Simulation summary

HISS gives a Si dangling bond (backed by two Ge and one Si) with added SH near the interface of HfO2/SiO2 on Si0.75Ge0.25(001) strained to Si (0.6 Å into Si0.75Ge0.25 from interface 4, bottom Si0.75Ge0.25 (001) face / SiO2) (remark: one site in one model; shallow levels aren't counted; a lower structure may be missing) a stable charge across the gap of Si0.75Ge0.25 of 0.00 e. HISS predicts that a Si dangling bond (backed by two O and one Si) with added H near the interface of SiO2 on Si0.75Ge0.25(110) strained to Si (distance from interface 1 into the amorphous SiO2: 1.4 Å) (remark: one site in one model; shallow levels aren't counted; a lower structure may be missing) has a stable charge across the gap of Si0.75Ge0.25 of 0.00 e.